Calculations on K2TaNbO6 in Fm-3m (at 5 GPa) with LDA (remark: without LO-TO splitting) yield a top zone-centre optical mode of 964 cm-1.